Computed values

1. bare β-Ga2O3(010), Cl atom (bonded to 2 Ga of the surface; one of 2 alike) of reacted Si2Cl6 (split into Cl4Si2 (on O) and 2 × Cl (on Ga)), coverage 0.73 per nm²: r2SCAN on r2SCAN+rVV10 geometries (remark: the surface is metastable, as it has a lower form; other products may be lower) Bader charge on Cl in the ground state -0.54 e, Cl Bader charge (core-hole state, incl. hole charge) 0.09 e, increase in the adsorbate's Bader electron population with the core hole (an overestimate of the charge transfer) 0.30, difference between the highest and lowest initial-state Cl 2p3/2 shifts of like atoms 0.18 eV
2. a-Ta₂O₅ functionalized with OH at 4.7 groups/nm², Cl atom (in AlCl2; bonded to Al) of the adsorbed product of the step O-H* + AlCl3 → O-AlCl2* + HCl, at a coverage of 0.79/nm²: r2SCAN on r2SCAN+rVV10 geometries (remark: one small patch, and a learned potential made the glass; the surface is metastable, as it has a lower form; the product may have lower forms) Bader charge on Cl in the ground state -0.82 e, Cl Bader charge (core-hole state, incl. hole charge) 0.03 e, increase in the adsorbate's Bader electron population with the core hole (an overestimate of the charge transfer) 0.12
3. fluorinated (001) surface of monoclinic HfO₂ with a bridging F coverage of 7.6 nm⁻², Cl atom (in Cl3Si; bonded to Si, and to Hf of the surface) of reacted SiCl4 (split into Cl3Si (on Hf and O) and Cl (on Hf)), at a coverage of 0.95/nm²: r2SCAN on r2SCAN+rVV10 geometries (remark: one of several forms of this termination; the surface is metastable, as it has a lower form; other products may be lower) Bader charge on Cl in the ground state -0.72 e, Cl Bader charge (core-hole state, incl. hole charge) 0.01 e, increase in the adsorbate's Bader electron population with the core hole (an overestimate of the charge transfer) 0.16
4. bare TiN(100) surface, Cl atom (bonded to Mo, and to Ti of the surface; one of 3 alike) of intact adsorbed MoOCl4, at a coverage of 0.86/nm²: r2SCAN on r2SCAN+rVV10 geometries (remark: partly dissociated, with a bond stretched by over 18%; may be in another magnetic state) Bader charge on Cl in the ground state -0.61 e, difference between the highest and lowest initial-state Cl 2p3/2 shifts of like atoms 0.19 eV
5. uncovered, distorted (100) face of TaN in its cubic phase, Cl atom (bonded to Ta of the surface; one of 2 alike) of reacted SOCl2 (split into OS (on Ta) and 2 × Cl (on Ta)), at a coverage of 0.65/nm²: r2SCAN on r2SCAN+rVV10 geometries (remark: the thin slab distorts; the surface is metastable, as it has a lower form; other products may be lower) Bader charge on Cl in the ground state -0.64 e, Cl Bader charge (core-hole state, incl. hole charge) 0.01 e, increase in the adsorbate's Bader electron population with the core hole (an overestimate of the charge transfer) 0.43